DFT results

formula  space group  case  method  remark  result  lab value
Bi2Te3-type indium sesquitelluride  R-3m  -1.2% biaxial strain in the (0001) plane  PBE+D3(BJ)  -  computed E_gap 0.00 eV  unstrained In2Te3 (F-43m): band gap 1.0 eV (298 K)
ZrSi2O6  C222  -  r2SCAN  -  unit cell dimension a 5.162 angstrom; lattice parameter b 9.909 angstrom; c-axis length 5.995 angstrom; D_calc 2.636 g cm⁻³; average nearest-neighbor distance 1.652 angstrom; shortest O nearest-neighbour distance 1.612 angstrom  -
ScCuZn  Cmcm  -  PBEsol  -  D_calc 6.148 g cm⁻³; average nearest-neighbor distance 2.590 angstrom; unit cell dimension a 4.138 angstrom; lattice parameter b 8.924 angstrom; c-axis length 5.086 angstrom; avg. NN distance at the Cu site (11 neighbors) 2.728 angstrom  -
copper monoxide  P6_3mc  -  PET-MAD-S 1.6 (machine-learned potential)  -  bulk modulus 158 GPa  -
ordered PbZr0.5Hf0.5O3  Fm-3m  -  PBE+rVV10L  -  average electron effective mass 0.27 m_0  -
ordered Zr0.5Ti0.5Se1.5Te0.5  -  2D form  WC  doubtful  workfunction 5.11 eV  -
NbSiC2  P6_3mc  -  PET-OMat-S (machine-learned potential)  -  Hill shear modulus 80.08 GPa; Young's modulus (Voigt–Reuss–Hill average) 209.9 GPa; single-crystal elastic constant C11 321.0 GPa; single-crystal elastic constant C12 112.8 GPa; single-crystal elastic constant C13 109.6 GPa; single-crystal elastic constant C33 355.2 GPa  -
ordered GeS0.5Se0.25Te0.25  -  2D form  PBE  -  conduction band minimum below the vacuum level 3.37 eV  -